First-principles data

## Cd3MgSeS3 [Amm2, no. 38]
PBEsol results
theoretical bandgap: 1.11 eV

## Mo3Ir [Pm-3n], +1% uniaxial strain along [111]
mBEEF results
theoretical bandgap: 0.00 eV
experiment: unstrained Mo3Ir (Pm-3n): band gap = 0 eV (a metal, no gap)

## BiLaRb2S4 [P2/m, no. 10], at 4 GPa
HSE06 results
theoretical bandgap: 2.71 eV

## In4As3Sb [R3m], -1.5% biaxial strain in the (0001) plane
LDA results
theoretical bandgap: 0.00 eV

## PdBaO3 [P63mc, no. 186], ε_[11-20] = -2.4%, uniaxial
HSE06 results
theoretical bandgap: 3.27 eV

## GaInZnTe4 [I-4, no. 82]
evGW@r²SCAN results
theoretical bandgap: 2.21 eV

## Ir2C [Pnnm, no. 58]
rMS-RPBEl results
theoretical bandgap: 0.00 eV

## Mg2Zn2SeTe3 [R3m, no. 160]
GW (G0W0 from r²SCAN) results
theoretical bandgap: 2.80 eV

## TlHI2 [C2/c, no. 15]
HSE06 results
theoretical bandgap: 3.88 eV

## ZnIr2Cr [Cmmm, no. 65]
HSE06 results
theoretical bandgap: 0.00 eV

## ordered Sc0.5In0.5N [R-3m, no. 166], biaxially strained by -1.5% in the (0001) plane
WC results
theoretical bandgap: 0.84 eV

## Zr2CO [R-3m, no. 166], ε_[0001] = -0.5%, uniaxial
HISS+SOC results
theoretical bandgap: 0.00 eV

## Ca2SrBaO2Te2 [P3m1, no. 156], biaxially strained by +3.6% in the (0001) plane
HSE06 results
theoretical bandgap: 3.19 eV

## full-Heusler BiAuSr2, using the Sr2AuSb cell parameters
WC results
theoretical bandgap: 0.35 eV

## SnCdAgNaO4 [I-4, no. 82]
vdW-DF3-opt1 results
remark: doubtful: the gap is so narrow that the bands may be crossed or inverted
theoretical bandgap: 0.10 eV

## Al2CuIr [Fm-3m, no. 225]
HSE06 results
theoretical bandgap: 0.00 eV